Co3FeN (Pm-3m, cubic), -1.2% uniaxial strain along [110]
functional: PBEsol
volume: 10.0 Å³ per atom

RbIBr2 (R-3m), +2.4% uniaxial strain along [0001]
functional: HSE06
calculated band gap: 3.00 eV

Rh6PdCu (C2/m), C2/m order with 50% unlike pairs
functional: r2SCAN
volume: 13.6 Å³ per atom

CoMo4Ti (C2/m, monoclinic)
functional: PET-OMat-S (machine-learned potential)
formation energy: 0.04 eV per atom

MnPd6Ta (P4/mmm, tetragonal), at 15 GPa
functional: PBEsol
density of states within about 0.2 eV of the Fermi level: 0.314 states/eV per atom
spin polarisation near the Fermi level: 30.89 %
largest spin moment on one atom: 3.846 μB
magnetocrystalline anisotropy (positive for an easy axis): -0.002 meV/atom
magnetocrystalline anisotropy per volume (positive for an easy axis): -0.027 MJ/m³
orbital moment of the most magnetic element: 0.020 μB

MgHg4S5 (P3m1), P3m1 order with 20% unlike pairs
functional: HSE06
calculated band gap: 0.76 eV

Hf2RuTi (P4/mmm, tetragonal), -0.75% biaxial strain in the (001) plane
functional: r2SCAN
density of states within about 0.2 eV of the Fermi level: 1.141 states/eV per atom
mean Fermi velocity: 3.093 10⁵ m/s
energy relative to the unstrained cell: 1.996 meV/atom
mean in-plane stress, positive in tension: -1.998 GPa

Co3Fe2Mn (C2/m, monoclinic)
functional: MEAM (force field)
remark: without LO-TO splitting
highest zone-center phonon frequency: 303 cm⁻¹

niobium tin carbide MAX phase
functional: PBEsol
density of states within about 0.2 eV of the Fermi level: 0.438 states/eV per atom

CdCu2HfSe4 (Ama2, orthorhombic)
functional: SG4
remark: doubtful: it includes the strain energy of another functional's geometry
energy relative to the I-42m order: 60.79 meV/atom

Cu2MnS3SeSi (Cm, monoclinic), at 7.5 GPa
functional: HSE06
largest spin moment on one atom: 4.421 μB

Al8As3PSb4 (C2, monoclinic), +1.5% uniaxial strain along [010]
functional: PBEsol
mean electron effective mass: 0.33 electron masses